First-principles data

Sc8Ge3BiTe4 [R-3m], neutral Sc vacancy (next to 1 Bi, 2 Ge and 3 Te), 32-atom cell, from the pure elements | LDA (remark: doubtful: it includes the strain energy of another functional's geometry) | E_form: 3.40 eV
ordered CaMg₀.₅Zn₀.₅Bi₂ [I4̄m2], neutral oxygen interstitial (Oᵢ), 32-atom supercell, elemental reference states | PBEsol | E_form: -2.88 eV